Calculated properties

When a surface N atom (bonded to H and Si, and to Si of the adsorbate; donating an H bond to N; level with the adsorbate-free surface's top heavy atom) beside the adsorbed product of the step N-H* + SiMe2(NMe2)2 → N-SiMe2(NMe2)* + HNMe2 on (0001) face of beta-Si3N4 bearing 6.0 NH2 and 6.0 NH species per square nanometre (coverage 0.67 per nm²) is calculated with r2SCAN ΔSCF on r2SCAN+rVV10 geometries (remark: its lab check passed, but had no case like this; the product may have lower forms), the N 1s binding energy (referenced to the vacuum level of the adsorbate-free surface, calibrated to one measured line) is 401.14 eV, the ΔE_B(N 1s) relative to the substrate line is 0.72 eV, the initial-state contribution to the N 1s core-level shift relative to the substrate peak is 0.31 eV and the final-state term of ΔE_B(N 1s) relative to the substrate peak is 0.41 eV. When a C atom (in C6H14NSi; bonded to 3 H and C; one of 4 alike) of reacted SiH3(NiPr2) (split into C6H14NSi (on Ir and O), 2 × H (on Ir) and OH (with O from the slab, with no bond to the surface)) on p(2×2)-O/Ir(111) (0.25 ML, fcc hollow) (coverage 0.98 per nm²) is calculated with PBEsol ΔSCF on r2SCAN+rVV10 geometries (remark: not checked against measurements; other products may be lower), the C 1s CLS (reference: C bonded to 3 H and C in SiH3(NiPr2) gas, adsorbate-free surface WF added) is -0.88 eV. When the complex formed by lanthanum at the hafnium position and an interstitial hydrogen atom (La_{Hf}–H_{i}) in baddeleyite-type hafnium oxide (charge -1, spin 1/2, about C1 symmetry, nucleus: H with 1 O at 0.98 Å, 1 Hf at 2.37 Å and 1 La at 2.83 Å, part of the defect, 2.37 Å from the atom with the most spin) is calculated with r2SCAN on HSE06 geometries (remark: this charge is never the stable one), the isotropic ¹H HFCC a_iso is 6.97 MHz, the ¹H anisotropic hyperfine constant b (A∥ = a + 2b) is 2.04 MHz and the spin density integrated over the atom's Voronoi cell is 0.011 electrons. When the reaction Si-O + HBr → Si-Br + H-O of one molecule with one Si-O bond in porous OSG (SiCOH) network of composition Si27C18O45H54 with three Si atoms for every two methyl groups (at one 1.62 Å bond picked as typical, with the attacked Si bonded to 4 O, and the leaving O to 2 Si at an angle of 141° to the bond) is calculated with transition-state theory on r2SCAN+rVV10 (remark: not checked against measurements; the glass is a bond-switching model; rough, as the saddle's unstable mode wasn't resolved; no tunnelling or back reaction), the log10 prefactor (s⁻¹, incl. ZPE term, 25 °C) is 10.5, the log10(k/s⁻¹) at 400 °C, with the molecule already next to the bond is -0.2, the log10(r/s⁻¹) for the per-bond rate r at 400 °C and an equilibrium gas pressure of 1 bar is -4.9, the log10 prefactor (s⁻¹, incl. ZPE term, 400 °C) is 11.2, the log10(k/s⁻¹) at 900 °C, with the molecule already next to the bond is 4.9 and the log10(r/s⁻¹) for the per-bond rate r at 900 °C and an equilibrium gas pressure of 1 bar is -0.6.